When a complex of a silicon substitutional on aluminum and a silicon substitutional on aluminum (Si_Al–Si_Al) in corundum (Al2O3) (spin-1/2 center with charge -1 and roughly C3 symmetry) is calculated with r2SCAN on HSE06 geometries (remark: this charge is never the stable one), the net spin magnetization summed over all Al sites is 0.06 electrons, the net spin magnetization summed over all O sites is 0.42 electrons and the net spin magnetization summed over all Si sites is 0.52 electrons.
We ran DD-PBE0 on HSE06 geometries on a hafnium substitutional on aluminum (Hf_Al) in AlN (aluminum nitride) (charge state -1, S = 1, approximately Cs symmetry) (remark: the ground state is unsure) and found that its net spin magnetization summed over all Al sites is 0.69 electrons, its net spin magnetization summed over all Hf sites is 0.71 electrons and its net spin magnetization summed over all N sites is 0.61 electrons.